Compound & System & Functional & Remark & Base-10 logarithm of the barrier-crossing rate constant in s⁻¹ at 100 °C & Base-10 logarithm of the barrier-crossing rate constant in s⁻¹ at 200 °C & Base-10 logarithm of the barrier-crossing rate constant in s⁻¹ at 300 °C & Base-10 logarithm of the barrier-crossing rate constant in s⁻¹ at 400 °C \\
\hline
a-InGaZnO$_{4}$ with 6.9 OH/nm² & reaction O-H* + O-GaMe2* → (O)2GaMe* + CH4 (later ligand exchange; following O-H* + GaMe3 → O-GaMe2* + CH4; the grafted Ga is bonded to two O of the surface), 1.16 nm² cell & transition-state theory on rev-vdW-DF2//r²SCAN+rVV10 & r2SCAN+rVV10 missed its lab check on barriers; one patch of a glass that a learned potential made; other bonds change too & -3.8 & -0.3 & 2.0 & 3.6 \\